Simulation summary

We ran G0W0@r2SCAN (with r2SCAN's spin-orbit coupling added) on Rb3YCl6 [P42/m] and found that its computed lowest direct energy gap at the G0W0 level including spin–orbit interaction is 8.50 eV and its computed G0W0+SOC direct–fundamental gap difference is 0.02 eV.
We ran G0W0@r2SCAN (with r2SCAN's spin-orbit coupling added) on RbSr2Cl5 [No. 140] and found that its computed lowest direct energy gap at the G0W0 level including spin–orbit interaction is 8.45 eV and its computed G0W0+SOC direct–fundamental gap difference is 0.00 eV.
When double perovskite Cs2NaBiBr6 is calculated with G0W0@r2SCAN (with r2SCAN's spin-orbit coupling added), the computed lowest direct energy gap at the G0W0 level including spin–orbit interaction is 4.64 eV and the computed G0W0+SOC direct–fundamental gap difference is 0.27 eV.
When TlBiF4 [No. 31] is calculated with G0W0@r2SCAN (with r2SCAN's spin-orbit coupling added), the computed lowest direct energy gap at the G0W0 level including spin–orbit interaction is 5.84 eV and the computed G0W0+SOC direct–fundamental gap difference is 0.38 eV.
When Sr2AsBr [No. 166] is calculated with G0W0@r2SCAN (with r2SCAN's spin-orbit coupling added), the computed lowest direct energy gap at the G0W0 level including spin–orbit interaction is 2.53 eV and the computed G0W0+SOC direct–fundamental gap difference is 0.03 eV.
We ran G0W0@r2SCAN (with r2SCAN's spin-orbit coupling added) on Be4OI6 [No. 146] and found that its computed lowest direct energy gap at the G0W0 level including spin–orbit interaction is 5.45 eV and its computed G0W0+SOC direct–fundamental gap difference is 0.00 eV.
When K4PdP2S8 [No. 2] is calculated with G0W0@r2SCAN (with r2SCAN's spin-orbit coupling added), the computed lowest direct energy gap at the G0W0 level including spin–orbit interaction is 3.51 eV and the computed G0W0+SOC direct–fundamental gap difference is 0.00 eV.
When NaBiHf2O6 [R3] is calculated with G0W0@r2SCAN (with r2SCAN's spin-orbit coupling added), the computed lowest direct energy gap at the G0W0 level including spin–orbit interaction is 4.46 eV and the computed G0W0+SOC direct–fundamental gap difference is 0.05 eV.
We ran G0W0@r2SCAN (with r2SCAN's spin-orbit coupling added) on NaBi3O4Cl2 [No. 38] and found that its computed lowest direct energy gap at the G0W0 level including spin–orbit interaction is 3.82 eV and its computed G0W0+SOC direct–fundamental gap difference is 0.18 eV.
When BaSrHf2O6 [No. 51] is calculated with G0W0@r2SCAN (with r2SCAN's spin-orbit coupling added), the computed lowest direct energy gap at the G0W0 level including spin–orbit interaction is 5.93 eV and the computed G0W0+SOC direct–fundamental gap difference is 0.02 eV.
We ran G0W0@r2SCAN (with r2SCAN's spin-orbit coupling added) on PdBrCl [R-3] and found that its computed lowest direct energy gap at the G0W0 level including spin–orbit interaction is 1.95 eV and its computed G0W0+SOC direct–fundamental gap difference is 0.10 eV.
When CaO is calculated with G0W0@r2SCAN, the computed lowest direct energy gap at the G0W0 level including spin–orbit interaction is 6.90 eV and the computed G0W0+SOC direct–fundamental gap difference is 0.45 eV.
When RbTl4F5 [I4/m] is calculated with G0W0@r2SCAN (with r2SCAN's spin-orbit coupling added), the computed lowest direct energy gap at the G0W0 level including spin–orbit interaction is 4.60 eV and the computed G0W0+SOC direct–fundamental gap difference is 0.00 eV.
We ran G0W0@r2SCAN (with r2SCAN's spin-orbit coupling added) on PbSb2O6-type SrSb2O6 and found that its computed lowest direct energy gap at the G0W0 level including spin–orbit interaction is 5.95 eV and its computed G0W0+SOC direct–fundamental gap difference is 0.26 eV.
When TlCaCl3 [No. 63] is calculated with G0W0@r2SCAN (with r2SCAN's spin-orbit coupling added), the computed lowest direct energy gap at the G0W0 level including spin–orbit interaction is 6.47 eV and the computed G0W0+SOC direct–fundamental gap difference is 0.27 eV.
We ran G0W0@r2SCAN (with r2SCAN's spin-orbit coupling added) on Ba2TeF2 [No. 139] and found that its computed lowest direct energy gap at the G0W0 level including spin–orbit interaction is 3.93 eV and its computed G0W0+SOC direct–fundamental gap difference is 0.01 eV.
We ran G0W0@r2SCAN (with r2SCAN's spin-orbit coupling added) on Ir3TeBr7 [No. 8] and found that its computed lowest direct energy gap at the G0W0 level including spin–orbit interaction is 2.06 eV and its computed G0W0+SOC direct–fundamental gap difference is 0.01 eV.
We ran G0W0@r2SCAN (with r2SCAN's spin-orbit coupling added) on BaMgI4 [No. 82] and found that its computed lowest direct energy gap at the G0W0 level including spin–orbit interaction is 5.00 eV and its computed G0W0+SOC direct–fundamental gap difference is 0.00 eV.
We ran G0W0@r2SCAN (with r2SCAN's spin-orbit coupling added) on Cs2ScInBr6 [Fm-3m] and found that its computed lowest direct energy gap at the G0W0 level including spin–orbit interaction is 4.10 eV and its computed G0W0+SOC direct–fundamental gap difference is 0.00 eV.
When Rb2ScCl5 [P4/mmm] is calculated with G0W0@r2SCAN (with r2SCAN's spin-orbit coupling added), the computed lowest direct energy gap at the G0W0 level including spin–orbit interaction is 6.86 eV and the computed G0W0+SOC direct–fundamental gap difference is 0.06 eV.
When tetragonal TlS [I4/mcm] is calculated with G0W0@r2SCAN (with r2SCAN's spin-orbit coupling added), the computed lowest direct energy gap at the G0W0 level including spin–orbit interaction is 1.57 eV and the computed G0W0+SOC direct–fundamental gap difference is 0.25 eV.
When orthorhombic Ba2SiO4 is calculated with G0W0@r2SCAN (with r2SCAN's spin-orbit coupling added), the computed lowest direct energy gap at the G0W0 level including spin–orbit interaction is 7.47 eV and the computed G0W0+SOC direct–fundamental gap difference is 0.00 eV.
We ran G0W0@r2SCAN (with r2SCAN's spin-orbit coupling added) on TlPbBiF6 [No. 174] and found that its computed lowest direct energy gap at the G0W0 level including spin–orbit interaction is 5.55 eV and its computed G0W0+SOC direct–fundamental gap difference is 0.00 eV.
We ran G0W0@r2SCAN (with r2SCAN's spin-orbit coupling added) on Cs3BiF6 [No. 225] and found that its computed lowest direct energy gap at the G0W0 level including spin–orbit interaction is 6.92 eV and its computed G0W0+SOC direct–fundamental gap difference is 0.14 eV.